HNMe2 adsorbed on bare cubic TaN(100), distorted, coverage 0.65 per nm², intact
functional: rev-vdW-DF2
remark: the thin slab distorts; the surface is metastable, as it has a lower form
minimum N-Ta distance between adsorbate N and surface Ta: 2.35 Å